Computed values

- clean monoclinic ZrO₂(1̄11) surface, C atom (in C4H12HfN2; bonded to 3 H and N; one of 4 alike) of the adsorbed product of the step Hf(NMe2)3* → Hf(NMe2)2* + NMe2* (earlier: Hf(NMe2)4 dissociates at its bond to NMe2), at a coverage of 0.75/nm²: PBEsol ΔSCF on r2SCAN+rVV10 geometries (remark: not checked against measurements; the product may have lower forms) core-level C 1s binding-energy shift (relative to C bonded to 3 H and N in gaseous Hf(NMe2)4, a mean over 8 such atoms) -0.05 eV